Fe3PbTe2 in P63/mmc / PBEsol+DMFT / largest lasting moment of a d shell in the paramagnet 2.503 μB / largest instantaneous moment of a d shell 2.720 μB
Sr2OTe in P4/nmm / MGGAC / electron effective mass 0.37 m_e
Nd2MnReSn2 in P-4m2 / PBEsol (remark: doubtful) / density of states within about 0.2 eV of the Fermi level 2.381 states/eV per atom / spin polarisation near the Fermi level 67.07 % / largest spin moment on one atom 3.120 μB
Heusler TaCo2Al, +1% isotropic strain within the (001) plane / r²SCAN / magnetic moment 0.50 μB/atom [expt.: unstrained TaCo2Al (L2_1, Fm-3m): saturation moment per atom = 0.375 μB]
Pd5Ni4 in Immm, -2% axial strain in the [100] direction / r²SCAN / magnetic moment 0.57 μB/atom
C20H20S2 in P-1 / evGW0@r²SCAN / calculated band gap 4.80 eV
Mg2Pb5S5Se2 in Cm / HSE06 / calculated smallest direct gap 1.327 eV / median energy of the optical transitions 3.974 eV
C6H10S2 in P21/c, -1.5% biaxial strain in the (001) plane / r²SCAN+D3(BJ) (remark: doubtful) / electron effective mass 0.78 m_e
Pt5AgP in P4/mmm / r²SCAN / bulk modulus 223 GPa
WCo2Cu in I4/mmm / HSE12s / volume 11.5 Å³/atom
Ni2PdCuIn2 in P-6m2 / HSE06 / calculated band gap 0.00 eV
HfZr7 in Immm, under biaxial strain of +2.4% in the (100) plane, other dimensions fixed / PET-OMAD-S (machine-learned potential) / energy relative to the unstrained cell 16.54 meV/atom / mean in-plane stress, positive in tension 4.806 GPa